Simulation summary

compound	space group	system	method	result
triclinic C3H6N10O3	P1, #1	-	r2SCAN+D3(BJ)	hole mass (harmonic mean over directions) 1.895 m_e
Ba2GeO4	P21/c	on the lattice of Sr2GeO4	PBEsol	electron effective mass 0.45 electron masses
tetragonal Fe2 Pb3 Rh8 Sn1 Zn2	I4/mmm, #139	[001] axis strained uniaxially by -0.8%	PBEsol	mean transverse strain 0.346 %
tetragonal Ge3 Ru4 V1	I4/mmm, #139	-	PBEsol	lattice constant a 4.225 Å; lattice constant c 12.00 Å; density 10.44 g/cm³; mean distance to the nearest neighbour 2.576 Å